compound  symmetry  method  formation energy from the elements [eV per atom]
AlLa3O  Pm-3m, No. 221  PBE  -1.32
LaNi3N  Pm-3m  r2SCAN  -0.10
Ba2MnO5B  Ima2, No. 46  r²SCAN+U+rVV10  -2.77
Ni3O4  Cmmm, No. 65  r²SCAN+U  -1.06
Sr9Cs2S9  I4/mmm, No. 139  r2SCAN  -2.16
Sr3Pt3Bi4  I-43d  r2SCAN  -0.72
Pt5MgP  P4/mmm, No. 123  r2SCAN  -0.64
MnNa2O2  Cccm, No. 66  r2SCAN  -1.58
Sn2Ni2ZrSc  R3m, No. 160  r2SCAN  -0.69
Al8SmSr  C2/m, No. 12  r2SCAN  -0.27
Li2PdPt2O7  C2/m  r2SCAN  -0.97
FeCrO5H  C2/c, No. 15  r²SCAN+U  -1.54